DFT results

Calculations on orthorhombic Nb5Al (space group Cmmm) with DFT-r2SCAN yield a formation energy of -0.13 eV/atom.

With rev-vdW-DF2, we obtain for monoclinic Zr3Te4S2 (space group C2/m) a formation energy of -1.13 eV/atom.

Calculations on antifluorite dimagnesium germanide with DFT-HSE06 yield a formation energy of -0.32 eV/atom. Experiment gives it a formation enthalpy of -115 kJ/mol (CaF2 type (C1), 298 K).

Calculations on trigonal Ti6Ga2C (space group P-3m1) with DFT-r2SCAN yield a formation energy of -0.53 eV/atom.

Calculations on Cd2BeTe3 (space group Cmc21) with DFT-HSE06 yield a formation energy of -0.54 eV/atom.

Calculations on monoclinic NiIn2GeO6 (space group P21/c) with r2SCAN+U yield a formation energy of -1.76 eV/atom.

Calculations on trigonal V3WAl2C2 (space group P3m1) with r2SCAN+rVV10 yield a formation energy of -0.46 eV/atom.

Calculations on LiCu8 (space group P-1) with r2SCAN+rVV10 yield a formation energy of 0.00 eV/atom.